{"compound": "a-SiO2 slab with 4.1 surface OH per nm²", "system": "(benzene)(1,3-cyclohexadiene)ruthenium adsorbed on a full inhibitor layer of acetic acid (bound by AcOH + OH* → C2H3O2* + H2O; 3.4 per nm²), less one molecule per cell,, 1.45 nm² cell, gas at 10 Pa", "method": "transition-state theory on rev-vdW-DF2//r2SCAN+rVV10", "remark": "not checked against measurements; one patch of a glass that a learned potential made; the slab has a lower form; with estimated vibrations", "log10 of the equilibrium fractional coverage by the intact molecule, ignoring reactions (250 °C)": -8.3}
{"compound": "Mo(110) (clean surface)", "system": "tetrakis(dimethylamido)molybdenum adsorbed on a full inhibitor layer of bis(dimethylamino)dimethylsilane (bound by SiMe2(NMe2)2 → SiC6H17N2* + ½ H2; 2.0 per nm²), 1.54 nm² cell, gas at 10 Pa", "method": "transition-state theory on rev-vdW-DF2//r2SCAN+rVV10", "remark": "not checked against measurements; its electronic state is in doubt; with estimated vibrations", "log10 of the equilibrium fractional coverage by the intact molecule, ignoring reactions (250 °C)": -11.1}
{"compound": "amorphous Al2O3 with 7.2 OH per nm²", "system": "WCl5 adsorbed on a full inhibitor layer of acetylacetone (enol) (bound by Hacac + OH* → C5H7O2* + H2O; 3.6 per nm²), 1.11 nm² cell, gas at 10 Pa", "method": "transition-state theory on optB88-vdW//r2SCAN+rVV10", "remark": "not checked against measurements; one patch of a glass that a learned potential made; the slab has a lower form; with estimated vibrations", "log10 of the equilibrium fractional coverage by the intact molecule, ignoring reactions (400 °C)": -7.0}
{"compound": "amorphous Si3N4 with 4.3×10¹⁴ cm⁻² NH2 and 4.3×10¹⁴ cm⁻² NH", "system": "tetrakis(dimethylamido)hafnium adsorbed on a full inhibitor layer of methanesulfonic acid (bound by MeSO3H + NH2* → CH3SO3* + NH3; 3.4 per nm²), less one molecule per cell,, 1.16 nm² cell, gas at 10 Pa", "method": "transition-state theory on HSE06-D3(BJ)//r2SCAN+rVV10", "remark": "not checked against measurements; one patch of a glass that a learned potential made; the slab has a lower form; with estimated vibrations", "log10 of the equilibrium fractional coverage by the intact molecule, ignoring reactions (250 °C)": -11.4}